First-principles data

formula  symmetry  theory  remark  energy of mixing from Mg2CdZnSe4 and Mg2CdZnS4 in the I-42m structure [meV/atom]
monoclinic CdMg2SSe3Zn  Cm  PBEsol+U  doubtful: it includes the strain energy of another functional's geometry  3.328